Al4SrO7 [C2/c, monoclinic] by HSE06 → magnetization M 0.00 Bohr magnetons per atom
HgTe [F-43m] by r²SCAN+rVV10 → magnetization M 0.00 Bohr magnetons per atom
GaInO3 [C2/c, monoclinic] by r²SCAN → magnetization M 0.00 Bohr magnetons per atom
Cd3ZnO4 [R32] by r²SCAN+rVV10 → magnetization M 0.00 Bohr magnetons per atom
Y5Zr4N8F2 [R-3m] by r²SCAN+rVV10 → magnetization M 0.00 Bohr magnetons per atom
Pt5Mn3 [Cmmm, orthorhombic] by r²SCAN → magnetization M 0.54 Bohr magnetons per atom
Mo3Ga2O12 [Pbcn, orthorhombic] by r²SCAN → magnetization M 0.00 Bohr magnetons per atom
Ca2MgMoO6 [P-1] by r²SCAN → magnetization M 0.00 Bohr magnetons per atom
Ti3PbO7 [R-3, rhombohedral] by r²SCAN → magnetization M 0.00 Bohr magnetons per atom
Al2In4Si3O11 [P21212, orthorhombic] by HSE06 → magnetization M 0.00 Bohr magnetons per atom
AgCu3Sc4 [Im-3m, cubic] by r²SCAN → magnetization M 0.00 Bohr magnetons per atom
Al5Si4C4N5 [Cmc21] by r²SCAN+rVV10 → magnetization M 0.00 Bohr magnetons per atom